Calculated properties

Task: estimate the PBE+D2 result for Fe incorporated on the Ga sublattice (Fe$_{\mathrm{Ga}}$) (site 2 of 2) in GaSe (P$\bar{6}$m2) (substituted fraction x = 1/16) (remark: doubtful: it includes the strain energy of another functional's geometry).
Answer: substitution energy 2.05 eV

Q: What does DFT-PBE give for SnGe (F-43m)?
A: The volume is 30.0 Å³ per atom.